{"formula": "ordered K1.5Li1.5P", "sg": "P3m1", "xc": "DFT (r2SCAN)", "volume [Å³ per atom]": 26}
{"formula": "Nb6RhW5", "sg": "Immm", "xc": "DFT (r2SCAN)", "volume [Å³ per atom]": 17}
{"formula": "ZrNiZn4", "sg": "Cmcm", "xc": "DFT (r2SCAN)", "volume [Å³ per atom]": 15}
{"formula": "ordered Sb2Se2.25S0.75", "sg": "P-1", "xc": "r2SCAN+rVV10", "volume [Å³ per atom]": 27}